monoclinic In3Al3PAs5 (Pm, No. 6), substitutional Si impurity at the Al site (Si_Al) (next to 3 As and 1 P), 1 of 6 replaced
functional: r2SCAN
remark: doubtful
total spin moment ms of the cell: 0.407 Bohr magnetons
maximum site-projected spin moment: 0.082 Bohr magnetons

triclinic RaGa2SiSe6 (P1, No. 1), neutral Se-site vacancy (V_Se) (site 5 of 6), 30 atoms/cell
functional: M06-SX
computed max. energy gap near EF: 3.244 eV
computed E_LUMO − E_HOMO: 3.244 eV

tetragonal AgCuSb(100) surface (I4/mmm, No. 139), t_film = 6.3 Å
functional: r2SCAN
surface energy γ: 0.72 J m-2

Ba2Au2Sn (Immm), (100) surface, 7.1 Å film
functional: PBEsol
computed band gap Eg: 0.00 eV